First-principles data

RbCuGaSb2O8 (Pm) was studied in DFT-r2SCAN, where its site magnetic moment (max.) equals 0.70 μB, its magnetisation μ$_{0M}$ equals 0.00 T and its magnetic energy difference ΔE = E$_{other}$ − E$_{FM}$ (lowest-energy other order) equals -12 meV per magnetic atom.

In the lab, BiCoO3 (tetragonal, P4mm) shows an ordered moment of 2.93 μB (for Co, 300 K). BiCoO3 (R3c) was studied in DFT-r2SCAN, where its site magnetic moment (max.) equals 0.10 μB, its magnetisation μ$_{0M}$ equals 0.00 T and its magnetic energy difference ΔE = E$_{other}$ − E$_{FM}$ (lowest-energy other order) equals 33 meV per magnetic atom.

Within DFT-r2SCAN, KSrIrTaO$_6$ (F-43m) is found to have a site magnetic moment (max.) of 0.44 μB, a magnetisation μ$_{0M}$ of 0.09 T, a magnitude of the spin polarization at the Fermi level of 87 % and a magnetic energy difference ΔE = E$_{other}$ − E$_{FM}$ (lowest-energy other order) of 15.3 meV per magnetic atom.

La4YAu2Bi (I4/mcm) was studied in r²SCAN+rVV10, where its site magnetic moment (max.) equals 0.08 μB, its magnetisation μ$_{0M}$ equals 0.04 T, its magnitude of the spin polarization at the Fermi level equals 33 % and its magnetic energy difference ΔE = E$_{other}$ − E$_{FM}$ (lowest-energy other order) equals 7 meV per magnetic atom.

Within DFT-r2SCAN, CePt$_4$In (F-43m) (remark: the magnetic order is undecided) is found to have a site magnetic moment (max.) of 0.16 μB, a magnitude of the spin polarization at the Fermi level of 17 % and a magnetic energy difference ΔE = E$_{other}$ − E$_{FM}$ (lowest-energy other order) of 1 meV per magnetic atom.

Within DFT-r2SCAN, Ti$_{13}$Ni$_6$Pt$_{12}$N$_6$ (Pm-3m) is found to have a site magnetic moment (max.) of 0.37 μB, a magnetisation μ$_{0M}$ of 0.04 T, a magnitude of the spin polarization at the Fermi level of 10 % and a magnetic energy difference ΔE = E$_{other}$ − E$_{FM}$ (lowest-energy other order) of 12.4 meV per magnetic atom.

CoNiBeSi (P4mm) was studied in DFT-r2SCAN, where its site magnetic moment (max.) equals 0.71 μB, its magnetisation μ$_{0M}$ equals 0.21 T, its magnitude of the spin polarization at the Fermi level equals 28 % and its magnetic energy difference ΔE = E$_{other}$ − E$_{FM}$ (lowest-energy other order) equals 21 meV per magnetic atom.

Within DFT-r2SCAN, Mn4FeCr7N12 (P4mm) is found to have a site magnetic moment (max.) of 3.34 μB, a magnetisation μ$_{0M}$ of 0.00 T, a magnitude of the spin polarization at the Fermi level of 0.00 % and a magnetic energy difference ΔE = E$_{other}$ − E$_{FM}$ (lowest-energy other order) of -133 meV per magnetic atom.